DFT results

FeRh3Al2 in P4/mmm, no. 123, +3% strain applied along the [100] axis; DFT (r2SCAN); lowest optical phonon frequency at Γ (imaginary shown as negative) 115.1 cm^-1
BaCdGa3 in I-4m2, no. 119; DFT (r2SCAN); lowest optical phonon frequency at Γ (imaginary shown as negative) 61.55 cm^-1
HfRuCuSi2 in I-4m2, no. 119, biaxially strained by +2.25% in the (001) plane; TM; average volume per atom 15 Å^3/atom
CaIrRuGe2 in I-4m2, no. 119, using the CaCoRuGe2 cell parameters; HISS; calculated energy gap 0.0 eV
Y2InBiO7 in Ama2, no. 40; DFT (PBEsol) (remark: doubtful); orientationally averaged effective hole mass (harmonic average) 2.068 m0
MgSr2Zn in Fm-3m; DFT (r2SCAN); electron-phonon coupling strength λ 0.462; electron mean free path λ (300 K) 5.012 nm
Y2Zr2GeSi in P4mm; DFT (LDA); D(E) averaged from about 0.2 eV below to about 0.2 eV above EF 0.916 states/eV per atom
A15 V3Si in Pm-3n, no. 223, +1.6% strain applied along the [111] axis; hybrid DFT (HSE06); lowest optical phonon frequency at Γ (imaginary shown as negative) -425.4 cm^-1